Simulation summary

compound; symmetry; functional; transverse acoustic velocity v_T in polycrystalline form [km/s]; θ_D from elastic constants [K]
Li4LuSc3Te8; C2/m; PBEsol; 2.323; 262.1